the reaction Ru(EtCp)(dmpd)(g) + 2 (CH3)3CNH2(g) → Ru(s) + 10 C2H4(g) + 2 HCN(g), dmpd: 2,4-dimethylpentadienyl by RPBE//rev-vdW-DF2 (remark: this method missed its lab check, putting depositions too far uphill) → electronic energy of reaction 7.87 eV, reaction free energy at 200 °C with each gas at 1 bar -0.21 eV, reaction free energy at 300 °C with each gas at 1 bar -1.70 eV, reaction free energy at 400 °C with each gas at 1 bar -3.18 eV
gas-phase reaction GeF4 + H2O → GeF3(OH) + HF by r²SCAN-D4//PBE0-D3(BJ) (remark: not checked against measurements) → molar enthalpy of reaction, Δ_rH_m, at 298 K 14.4 kJ/mol
an isolated pair of neutral Ar and Ti atoms, lowest electronic state found, positive if the Ti end is positive by scalar-relativistic r²SCAN → permanent dipole moment (PDM) at R = 0.5 Å 2.08 D, permanent dipole moment (PDM) at R = 0.6 Å -0.43 D, permanent dipole moment (PDM) at R = 0.7 Å 0.63 D, permanent dipole moment (PDM) at R = 0.8 Å 1.23 D, permanent dipole moment (PDM) at R = 0.9 Å 1.43 D, permanent dipole moment (PDM) at R = 1 Å 1.05 D
the reaction CH3CH2CH2C* → CH3CH2CHC* + H* on Si-terminated TiSi(210) (axes b < c < a) by optB88-vdW//rev-vdW-DF2 (remark: not checked against measurements) → energy of reaction with all species adsorbed separately 0.26 eV